With GW (G0W0 from LDA), we obtain for monoclinic AuO<sub>2</sub>Sr [C2/m] (-1.5% [010] uniaxial strain) a calculated smallest direct gap of 3.228 eV.
Calculations on tetragonal Cd<sub>2</sub>HgTe<sub>5</sub>Zn<sub>2</sub> [I-4m2] (at the lattice parameters of Mg<sub>2</sub>HgZn<sub>2</sub>Te<sub>5</sub>) with r2SCAN0 yield a calculated smallest direct gap of 2.366 eV.
Calculations on orthorhombic ordered ZrBr<sub>2.5</sub>Cl<sub>0.5</sub> [Amm2] with HISS yield a calculated smallest direct gap of 1.348 eV.
With HSE06+D3, we obtain for tetragonal Cl<sub>6</sub>IP [P-42<sub>1</sub>m] (under 4 GPa) a calculated smallest direct gap of 3.828 eV and a median energy of the optical transitions of 9.641 eV.
With HSE, we obtain for monoclinic Ag<sub>4</sub>Ge<sub>2</sub>HgS<sub>7</sub> [Cc] a calculated smallest direct gap of 1.732 eV.
With LC-ωPBE, we obtain for rhombohedral Br<sub>6</sub>C<sub>2</sub>CaO<sub>6</sub>S<sub>2</sub> [R-3] a calculated smallest direct gap of 10.59 eV.
Calculations on orthorhombic CKNS (+1% [100] uniaxial strain) with GGA-PBEsol yield a calculated smallest direct gap of 4.027 eV.
With sX-LDA, we obtain for MgAl2Te4 [Ama2] (on the lattice of MgGa2Te4) a calculated smallest direct gap of 1.301 eV.
With SCAN+rVV10, we obtain for orthorhombic AuFO<sub>2</sub> [C222<sub>1</sub>] a calculated smallest direct gap of 1.529 eV.
Calculations on SrCaTi4O10 [P1] with GGA-PBEsol yield a calculated smallest direct gap of 2.985 eV.
Calculations on MgLiCuGeSTe3 [P1] with LDA yield a calculated smallest direct gap of 0.597 eV.
Calculations on orthorhombic Mg<sub>2</sub>Pb<sub>2</sub>Se<sub>5</sub>Zn [Imm2] with GGA-PBEsol yield a calculated smallest direct gap of 1.238 eV.
With HSE, we obtain for a freestanding sheet of silver fluoride (AgF) (in-plane ε<sub>xx</sub> = ε<sub>yy</sub> = -2%) a calculated smallest direct gap of 2.742 eV.
Calculations on YGaO3 [Pm-3m] with HSE yield a calculated smallest direct gap of 5.017 eV.
Calculations on tetragonal Cs<sub>2</sub>F<sub>5</sub>KOSn [I4mm] (-2.4% [110] uniaxial strain) with vdW-DF-cx yield a calculated smallest direct gap of 3.061 eV.
Calculations on Sc2Bi4O9 [C2/m] with HSE12s yield a calculated smallest direct gap of 2.249 eV.